DFT results

DFT-r2SCAN predicts that Sc5Au2Sb (space group I4/mcm) has a calculated band gap Eg of 0.0 eV.
DFT-r2SCAN gives ScMg5Au6 (space group Immm) a resistivity–mean free path product along the worst axis of 14.5 ×10⁻¹⁶ Ω m².